Within DFT-LDA, a sheet of C (R-3m, rhombohedral) (1 layer) is found to have a cleavage energy of 0.13 J/m2.
Within PBE+D3(BJ), a sheet of BiSbSTe2 (R3m) (1 layer) is found to have a cleavage energy of 0.45 J/m2.
A sheet of CdI2-type HfSe2 (3 layers) was studied in PBE+D3(BJ), where its cleavage energy equals 0.46 J/m2.
A sheet of BiSbSeTe2 (P2/m, monoclinic) (3 layers) was studied in PET-OMAD-S+D3(BJ) (machine-learned potential), where its cleavage energy equals 0.70 J/m2.
A sheet of ScInSe3 (P3m1, trigonal) (1 layer) was studied in r²SCAN+D3(BJ), where its cleavage energy equals 0.38 J/m2.
A sheet of ZrTe5 (Cmcm, orthorhombic) (1 layer) was studied in PET-MAD-S 1.6+D3(BJ) (machine-learned potential), where its cleavage energy equals 0.29 J/m2.
Within DFT-LDA, a sheet of Y2C2IBr (Cm, monoclinic) (1 layer) (remark: doubtful) is found to have a cleavage energy of 0.18 J/m2.
Within PBE+D3(BJ), a sheet of NbSTe (R3m) (4 layers) is found to have a cleavage energy of 0.64 J/m2.